We ran r2SCAN on a CuNiNb6(1 0 0) slab (I4/mmm) (4.6 Å thick) and found that its mean nearest-neighbour distance is 2.574 Å, its slab thickness d between the centres of the outermost atoms is 2.362 Å and its minimum atomic pair distance r_min is 2.481 Å.
When the (100) surface of Al3B2As5 (I-4m2) (5.6 Å film) is calculated with r2SCAN, the mean nearest-neighbour distance is 2.214 Å, the slab thickness d between the centres of the outermost atoms is 4.534 Å and the minimum atomic pair distance r_min is 1.681 Å.